DFT results

r2SCAN+rVV10 run on Sr3PbS4 [I4/mmm] finished: vertical energy gap from the conduction band edge to the next band up = 0.30 eV, minimum splitting between the top two valence bands near the VBM = 1.13 eV, minimum eigenvalue of the hole effective-mass tensor = 0.19 m0, effective hole mass m_h* along the direction of largest mass = 20.51 m0, depth of the highest opposite-spin valence state below the valence band maximum = 0.00 eV, splitting between the top two valence bands at the VBM = 1.22 eV
phonons at Γ and the response to a field (r2SCAN) run on ordered Mg₀.₂₅Cd₀.₅Zn₀.₂₅Sb [Pc, No. 7], temperature: 600, bands: hse06, carriers: holes, doping: 19 finished: low-frequency dielectric constant used as input to AMSET = 26.4, effective polar optical phonon energy = 13 meV
DFT-r2SCAN run on Na3LiMg4Al2(PO4)6 [C2] (remark: without LO-TO splitting) finished: ω_max(Γ) = 1177 cm^-1
DFT-r2SCAN run on NW₃ [R3̄c, No. 167], (112̄3)-oriented surface finished: surface energy per unit area = 2.62 J/m^2